Calculated properties

According to r2SCAN, monoclinic CrMn3Mg2S8 [C2/m] has a volume magnetization μ0M of 0.039 T and a spin polarization at the Fermi level of 56 %.
According to r2SCAN, rhombohedral K2SiTe3O12 [R-3m] has a convex hull distance ΔE_hull of 0.0 meV atom⁻¹, a cohesive energy of 4.21 eV/atom, a ρ of 4.75 g/cc and an energy of formation including the spin-orbit interaction of -1.574 eV/atom.
According to r2SCAN+U, trigonal Pt2NiO6 [P-31m] has a plasma frequency of 1.32 eV, an rms Fermi velocity ⟨v_F²⟩^(1/2) of 1.53 ×10⁵ m/s, a product of resistivity and mean free path of 45.5 ×10⁻¹⁶ Ω m², a lowest free-carrier plasma energy of 1.11 eV, a highest plasma frequency ωp in any direction of 1.66 eV and a best-axis ρλ of 29.0 ×10⁻¹⁶ Ω m².
According to r2SCAN, monoclinic BaTeF6 [P21/c] has a first-neighbor distance r(Te–F) of 1.90 Å and a first-neighbor distance r(Ba–F) of 2.61 Å.
According to r2SCAN+rVV10, CdIn2Se2S2 [C2] has an effective electron mass at 8° to the a direction of 0.16 mₑ, an electron effective mass me* at 8° from the (001) normal of 0.19 mₑ and a b-axis electron effective mass of 0.21 mₑ.
According to r2SCAN, tetragonal TiHoSi [P4/nmm] has a net magnetic moment excluding 4f moments of 0.48 μB per formula unit, a magnetic polarization J with 4f moments omitted of 0.092 T and a Fermi-level spin polarization in percent (4f moments excluded) of -29.
At the r2SCAN+U level, trigonal VScNaCl6 [P-31c] shows a Curie temperature TC of 0.96 K, a mean-field estimate of the ordering temperature of 1.3 K, a θCW of 1.3 K, a magnon bandwidth W of 0.32 meV, a spin stiffness D of 1.4 meV Å² and an exchange stiffness of 0.01 pJ/m.
At the r2SCAN+rVV10 level, orthorhombic InSb3 [Cmcm] shows a plasma frequency of 5.06 eV, an rms Fermi velocity ⟨v_F²⟩^(1/2) of 8.86 ×10⁵ m/s, a product of resistivity and mean free path of 18.9 ×10⁻¹⁶ Ω m², a lowest free-carrier plasma energy of 3.87 eV, a highest plasma frequency ωp in any direction of 6.70 eV and a best-axis ρλ of 11.5 ×10⁻¹⁶ Ω m².
At the r2SCAN level, monoclinic Sn4Sr5 [C2/m] shows a shortest Sn–Sn bond length of 2.95 Å and a first-neighbor distance r(Sr–Sn) of 3.35 Å.
According to r2SCAN, monoclinic Au2Pt3Pd4 [C2/m] has an enthalpy of formation of 0.03 eV/atom.
According to r2SCAN, monoclinic CeK2Si6O15 [C2/c] has a splitting of the top two valence bands of 0.00 eV.
According to r2SCAN+rVV10, monoclinic ordered Cs0.5K0.5TlI2 [P2/m] has an electron density-of-states effective mass of 0.51 mₑ, a Nc at room temperature of 9.1e+18 per cm³, a splitting between the lowest and second-lowest conduction bands of 0.60 eV, a hole effective mass mh* of 1.9 mₑ, a hole DOS effective mass of 3.7 mₑ and an effective DOS Nv (T = 300 K) of 1.8e+20 per cm³.
According to r2SCAN+rVV10, monoclinic CdB12H12 [Cc] has an effective hole mass mh parallel to [101] of 1.3 mₑ, a hole mass along the b-axis of 1.6 mₑ and an effective mass of holes at an angle of 27° to [10−1] of 6.9 mₑ.
According to r2SCAN, monoclinic Ni7La3Ge4 [C2/m] has an energy width ΔE of the hyperbolic window of 0.00 eV and an avg. Im ε_inter for λ from 800 to 2500 nm of 36.
According to r2SCAN, monoclinic Ga4Sr3Si2 [C2/m] has a wavelength of the reflectance dip of 440 nm and a reflectivity at the dip of 41 %.
According to r2SCAN+U+rVV10, triclinic Co2CuBaCl8 [P-1] has an avg. Bader vol. (Ba) of 27.9 Å^3, an avg. Bader vol. (Cu) of 10.4 Å^3, an avg. Bader vol. (Co) of 12.5 Å^3 and an avg. Bader vol. (Cl) of 27.2 Å^3.
According to r2SCAN, the 119Sn Mössbauer effect in monoclinic Sn2AgBa8 [C2/m] has a tin isomer shift referenced to SnO2 or CaSnO3 of 1.93 mm/s, a quadrupole splitting (QS) at the Sn site of 0.36 mm/s, a Vzz at the Sn nucleus of -3.92 ×10²¹ V/m² and a ηQ(Sn) of 0.85.
At the r2SCAN+U level, monoclinic V5CuO12 [C2] shows a C44 of 26.9 GPa, a C55 of 32.5 GPa, a C66 of 44.6 GPa, a C15 of -3.7 GPa, a C25 of -5.7 GPa and a C35 of -2.5 GPa.
According to r2SCAN, La2MgNi2 [Cmmm] has a shortest Ni–Ni bond length of 2.48 Å, a first-neighbor distance r(La–Ni) of 2.94 Å and a first-neighbor distance r(Mg–Ni) of 3.06 Å.
At the r2SCAN level, monoclinic CaGeSi [P2/m] shows an avg. Bader vol. (Ca) of 14.8 Å^3, an avg. Bader vol. (Ge) of 28.1 Å^3 and an avg. Bader vol. (Si) of 26.5 Å^3.
According to r2SCAN, orthorhombic Pd6WNb [Pmm2] has a volume-normalized absorption cross section of a small nanosphere in water (400–700 nm) of 8.0 μm²/μm³ and a volume-normalized absorption cross section of a small nanosphere in water (700–1350 nm) of 2.9 μm²/μm³.
According to r2SCAN, PbCd(SeO4)2 [R-3] has a splitting of the top two valence bands of 0.00 eV.
At the r2SCAN level, ScTiGa6 [P4/mmm] shows a n(Sc 3d) per atom summed over filled states of 2.1, an occupied Sc 3d band centre relative to EF of -2.59 eV, a n(Ti 3d) per atom summed over filled states of 3.0, an occupied Ti 3d band centre relative to EF of -2.16 eV, a n(Ga 4s) per atom summed over filled states of 1.1 and an occupied Ga 4s band centre relative to EF of -6.82 eV.
At the r2SCAN level, K2(ClF4)(HF2) [P-1] shows an electron density-of-states effective mass of 14 mₑ, a Nc at room temperature of 1.3e+21 per cm³, a splitting between the lowest and second-lowest conduction bands of 0.08 eV, a hole effective mass mh* of 9.9 mₑ, a hole DOS effective mass of 8.2 mₑ and an effective DOS Nv (T = 300 K) of 5.8e+20 per cm³.
According to r2SCAN, VAl [Pmma] has a plasma frequency of 3.53 eV, an rms Fermi velocity ⟨v_F²⟩^(1/2) of 3.36 ×10⁵ m/s, a product of resistivity and mean free path of 14.6 ×10⁻¹⁶ Ω m², a lowest free-carrier plasma energy of 2.50 eV, a highest plasma frequency ωp in any direction of 4.55 eV and a best-axis ρλ of 8.88 ×10⁻¹⁶ Ω m².
According to r2SCAN, monoclinic ordered Sr0.25Ca0.75HfO3 [Pm] has a C44 of 101 GPa, a C55 of 108 GPa, a C66 of 90.9 GPa, a C15 of 4.7 GPa, a C25 of 0.7 GPa and a C35 of 2.9 GPa.
At the r2SCAN+U level, trigonal PuFeSrO6 [P-31c] shows a n(Fe 3d) per atom summed over filled states of 5.6, a centroid of the occupied Fe 3d PDOS (E_VBM = 0) of -5.58 eV, a n(Pu 6d) per atom summed over filled states of 1.6, a centroid of the occupied Pu 6d PDOS (E_VBM = 0) of -3.72 eV, a n(Pu 5f) per atom summed over filled states of 4.7 and a centroid of the occupied Pu 5f PDOS (E_VBM = 0) of -2.13 eV.
According to r2SCAN, the 119Sn Mössbauer effect in tetragonal SnMgSc [P4/nmm] has a tin isomer shift referenced to SnO2 or CaSnO3 of 1.84 mm/s, a quadrupole splitting (QS) at the Sn site of -0.78 mm/s, a Vzz at the Sn nucleus of 9.40 ×10²¹ V/m² and a ηQ(Sn) of 0.00.
At the r2SCAN level, monoclinic Sn2Zn4Ba3 [C2/m] shows a n(Ba 5p) per atom summed over filled states of 6.0, an occupied Ba 5p band centre relative to EF of -13.89 eV, a n(Zn 3d) per atom summed over filled states of 10, an occupied Zn 3d band centre relative to EF of -7.30 eV, a n(Sn 5s) per atom summed over filled states of 1.7 and an occupied Sn 5s band centre relative to EF of -6.98 eV.
At the r2SCAN+U+rVV10 level, triclinic MnBr3 [P-1] shows an enthalpy of formation of -0.88 eV/atom.
According to r2SCAN, orthorhombic FeVZr [Amm2] has an avg. Bader vol. (Zr) of 15.3 Å^3, an avg. Bader vol. (V) of 14.9 Å^3 and an avg. Bader vol. (Fe) of 17.1 Å^3.
At the r2SCAN level, Y5As4Se [Immm] shows a C44 of 44.3 GPa, a C55 of 82.0 GPa and a C66 of 44.7 GPa.